Computed values

r2SCAN+rVV10 predicts that caesium tribromide [Pnma] (no spin) has an incompressibility of 12 GPa.
PBEsol, quasi-harmonic to first order predicts that N2SrTi [P4/nmm] has an αL (directional mean, 300 K, PBEsol) of 7.9 ×10⁻⁶ K⁻¹, a DFT-PBEsol average linear TEC in the range 300–1000 K of 9.1 ×10⁻⁶ K⁻¹ and a thermodynamic Gruneisen parameter γth from PBEsol at room temperature of 1.32.
r2SCAN+rVV10 gives Rb2Sn2O3 [R-3m] a dn_avg/dP of 30.83 10⁻³ per GPa, a maximum stress-optic coefficient of 27.85 per TPa, a maximum M2 (longitudinal acoustic mode) of 69.6 10⁻¹⁵ s³/kg and a maximum Brillouin figure of merit n⁷p²/(ρv) of 1544.2 10⁻⁹ m² s/kg.
DD-r2SCANH with spin-orbit coupling predicts that marcasite-type osmium diantimonide has a lowest direct band-to-band transition energy minus band gap in DD-r2SCANH of 0.37 eV.
G0W0 with spin-orbit coupling predicts that O4SeTe [Ima2] has a calculated bandgap energy of 4.6 eV.
DFT-r2SCAN gives ScRhGe [P-62m] a formation enthalpy of -1.1 eV atom⁻¹.
r2SCAN+rVV10 predicts that CSbSn [P-3m1] has a formation enthalpy of 0.1 eV atom⁻¹.
DFT-r2SCAN gives BGaMo [I4_1/amd] a density of 8.42 g/cm^3, a ΔE vs. competing phases of 48 meV atom⁻¹, an energy of cohesion of 5.20 eV atom⁻¹ and an electronic DOS g(EF) of 0.22 per eV per atom.
r2SCAN+rVV10, from the Fermi surface predicts that Ni2Te2Tl [I4/mmm] has a mean plasma energy ħω_p of 3.72 eV.
DFT-PBEsol gives 4H(b)-tantalum(IV) selenide (wavelength: 633, thickness: 200) a ratio of the two largest principal plasma energies (smaller/larger) of 1, a R(633 nm) of 27 %, a −ε1/ε2 at 633 nm of 0.00, a CIELAB L* of 57, a CIE a* of 7 and a yellowness (b*) of -11.
derived from perturbation theory for the dielectric response (r2SCAN) predicts that Ba2HfSe2Te2 [Pnma] has a highest principal index of refraction of 2.48 and a max. principal BEC of Hf of 2.93 e.
DFT-r2SCAN predicts that IrLu2Pd [I4/mmm] has a formation enthalpy of -1.0 eV atom⁻¹.
r2SCAN+rVV10 predicts that Ga7Rb [R-3m] has a density of 5.39 g/cm^3, a ΔE vs. competing phases of -33 meV atom⁻¹, an energy of cohesion of 2.91 eV atom⁻¹ and an electronic DOS g(EF) of 0.22 per eV per atom.
DFT-r2SCAN gives Pu2C3-type diyttrium tricarbide a density of 5.07 g/cm^3, a ΔE vs. competing phases of 70 meV atom⁻¹, an energy of cohesion of 6.61 eV atom⁻¹ and an electronic DOS g(EF) of 0.24 per eV per atom. When it is measured, the density is 5.09 g/cm³ (Pu2C3 type, X-ray density; prepared at 70 kbar, 1300 C, X-ray diffraction).
DFT-r2SCAN gives calcium carbodiimide [R-3m] a density of 2.30 g/cm^3, a ΔE vs. competing phases of -453 meV atom⁻¹ and an energy of cohesion of 5.84 eV atom⁻¹. Measurements on it find a density of 2.29 g/cm³ (trigonal, 293 K).
r2SCAN+rVV10 gives 1T-zirconium(IV) sulfide a maximum eigenvalue of the hole effective-mass tensor of 2.72 m_0, a splitting between the top two valence bands at the VBM of 0.42 eV, a smallest splitting between the lowest and next conduction bands near the conduction band minimum of 2.15 eV, a smallest energy separation to the next band among states near the valence band maximum of 0.12 eV, an energy of the lowest opposite-spin conduction state above the conduction band minimum of 0.00 eV and an energy separation between the VBM and the opposite-spin valence band edge of 0.00 eV.
an independent-particle absorption spectrum (r2SCAN, shifted to HSE06's gap) gives schafarzikite-type zinc antimonite a birefringence Δn at 589 nm of 0.057, a n(589 nm) of 2.18 and a calculated optical absorption edge minus bandgap of 0.13 eV.
DFT-r2SCAN predicts that calcium chlorite [P-1] has a high-frequency dielectric constant ε∞ of 3.21.
PET-OMAD gives Hf2N [P-3m1] a MLIP-predicted thermal pressure coefficient αK_T at room temperature of 3.52 MPa/K.
DFT-r2SCAN gives ClLaN2Th [P3m1] a density of 6.89 g/cm^3, a ΔE vs. competing phases of -74 meV atom⁻¹ and an energy of cohesion of 6.31 eV atom⁻¹.
r2SCAN+rVV10 gives NaRbTe2Zn [Cccm] a formation enthalpy of -0.9 eV atom⁻¹.
r2SCAN+rVV10 predicts that BrCu2Na2S2 [R-3m] has a magnetic moment of 0.0 Bohr magnetons per atom.
DFT-r2SCAN gives Na2Pb2SrTe4 [R-3m] a r2SCAN electronic dielectric constant of 8.20.
DFT-r2SCAN gives AlO4W [C2/m] a maximum local magnetic moment of 0.34 Bohr magnetons, a magnetic polarization J of 0.00 T and an energy advantage of parallel spin alignment over the best alternative arrangement of -24.7 meV per magnetic atom.